Calculated properties

formula & space group & system & method & remark & result \\
\hline
BaPdAs & P-6m2 & (11-20) surface, 4.3 Å film & r²SCAN+SOC & doubtful & D(E) averaged from about 0.2 eV below to about 0.2 eV above E$_F$ 1.018 states/eV per atom \\
chalcopyrite ZnGeP2 & I-42d & Co substituting for Ge, 1 in 8 & r²SCAN+rVV10 & - & cell spin magnetic moment 1 μB; maximum atom-resolved spin moment 1.062 μB \\
η-carbide-type Ti$_3$Cu$_3$O & - & substitutional selenium on the oxygen site (SeO), 1 in 4 & vdW-DF-cx & doubtful: it includes the strain energy of another functional's geometry & substitution energy 5.77 eV \\
La5PSb4 & I4/mmm & (001) surface, 15.9 Å film & LDA & - & D(E) averaged from about 0.2 eV below to about 0.2 eV above E$_F$ 0.125 states/eV per atom \\
Si & P2$_1$/m & (0 1 0) surface plane, 9.6 Å film, hydrogen-capped & PBEsol & - & surface energy referenced to the bulk and molecular H$_2$ 0.134 J/m^2 \\
YbBi$_2$O$_4$Br & P4/mmm & neutral oxygen monovacancy (VO), 32-atom cell & r2SCAN & - & D(E) averaged from about 0.4 eV below to about 0.4 eV above E$_F$ 0.356 states/eV per atom \\
NbSi7N8O4 & P1 & close pair & LDA & doubtful: it includes the strain energy of another functional's geometry & pair interaction energy (negative = attractive) -1.369 eV \\
SrCaZnAs2 & Cmc21 & - & PET-MAD-S 1.6 (machine-learned potential) & without LO-TO splitting & highest optical phonon frequency at Γ 264 cm⁻¹ \\
Sn$_2$Si$_7$C & R3m & - & LDA & - & formation energy 0.25 eV per atom \\
CsCl-type VRu & - & substitutional palladium on the vanadium site (Pd$_\text{V}$), 25% Pd & r2SCAN & - & D(E) averaged from about 0.4 eV below to about 0.4 eV above E$_F$ 0.910 states/eV per atom \\
Tl2ZnSiTe4 & I-42m & (100) surface, 8.3 Å film & HSE06 & - & mean nearest-neighbour (NN) spacing 2.762 angstrom; film thickness measured between the outermost atomic centers 7.085 angstrom; shortest interatomic distance 2.504 angstrom \\
W$_3$S$_4$TeSe & Imm2 & - & SG4 & - & calculated band gap 0.30 eV \\